Calculated properties

When Eu$_{2}$GeAs$_{2}$ in Cmc2$_{1}$ is calculated with MACE-MPA-0 (machine-learned potential), the ΔH$_{f}$ is -0.88 eV/atom. We ran r2SCAN meta-GGA on ordered Hf$_{0.5}$Ti$_{0.5}$WO$_{4}$ in Cmm2 and found that its ΔH$_{f}$ is -2.73 eV/atom. We ran DFT (PBEsol) on Rb$_{2}$Cu$_{2}$HfTe$_{4}$ in C222 and found that its ΔH$_{f}$ is -0.70 eV/atom. When Hf$_{3}$AlN in Cmcm is calculated with DFT-LDA, the ΔH$_{f}$ is -1.23 eV/atom. We ran r2SCAN meta-GGA on ZnCdSi2As4 in I-4 and found that its ΔH$_{f}$ is -0.23 eV/atom. We ran DFT (PBEsol) on ScHfGe$_{4}$ in Amm2 and found that its ΔH$_{f}$ is -0.63 eV/atom. We ran PET-MAD-S 1.6 (machine-learned potential) on SnPt$_{2}$SSe$_{5}$ in Cm (remark: doubtful: it includes the strain energy of another functional's geometry) and found that its ΔH$_{f}$ is -0.45 eV/atom. We ran r2SCAN+SOC on Nb2WCN2 in P-6m2 (remark: doubtful: it includes the strain energy of another functional's geometry) and found that its ΔH$_{f}$ is -0.73 eV/atom.